| crystal | symmetry | system | functional | remark | A_iso(⁶⁹Ga) [MHz] | Ga-69 dipolar hyperfine constant A_dip (A∥ = A_iso + 2A_dip) [MHz] |
|---|---|---|---|---|---|---|
| wurtzite GaN | P63mc | Mn on Ga's site next to interstitial F, charge 0, spin 3/2, about Cs symmetry, nucleus: Ga with 4 N at 1.94 to 1.98 Å, 3.22 Å from the atom with the most spin | r2SCAN on HSE06 geometries | the isotropic part lacks core polarization; in a test radical the isotropic part was over 25% off the all-electron value | 27.9 | 2.02 |